Calculated properties

## chalcopyrite AGSe(110), t_film = 8.6 Å
DFT (PBE) results
γ_surf: 0.26 J m-2

## rock-salt zirconium nitride(001) in Fm-3m, t_film = 4.6 Å
rev-vdW-DF2 results
γ_surf: 1.76 J m-2

## nickel trialuminide (NiAl3) in C2/m, (010)-oriented surface, t_film = 6.9 Å
EAM (force field) results
γ_surf: 1.37 J m-2

## CuAl2-type AgIn2(101), t_film = 6.7 Å
DFT (PBEsol) results
remark: doubtful: it includes the strain energy of another functional's geometry
γ_surf: 0.69 J m-2

## HfZr2CN2 in P-3m1, (10-10) surface, 5.6 Å film
r2SCAN meta-GGA results
remark: doubtful: it includes the strain energy of another functional's geometry
γ_surf: 2.87 J m-2

## rock-salt indium nitride(001) in Fm-3m, t_film = 9.3 Å
DFT (PBEsol) results
γ_surf: 0.93 J m-2

## CoNiGeSi(110) in P4mm, t_film = 6.6 Å
DFT (PBE) results
remark: doubtful: it includes the strain energy of another functional's geometry
γ_surf: 0.90 J m-2

## CoNiSi4(101) in P4/mmm, t_film = 12.4 Å
DFT-LDA results
remark: doubtful: it includes the strain energy of another functional's geometry
γ_surf: 1.63 J m-2

## Pt2GeSi(100) in Pmn2_1, t_film = 7.2 Å
WC results
remark: doubtful: it includes the strain energy of another functional's geometry
γ_surf: 1.60 J m-2

## SiGe2N4(010) in P2_1/m, t_film = 6.0 Å
DFT (PBEsol) results
γ_surf: 2.28 J m-2

## Ag4GeCS6(010) in Cm, t_film = 11.8 Å
DFT (PBE) results
γ_surf: 0.05 J m-2

## TaNb3V2C6(100) in C2/m, t_film = 13.8 Å
vdW-DF-C09 results
remark: doubtful: it includes the strain energy of another functional's geometry
γ_surf: 3.58 J m-2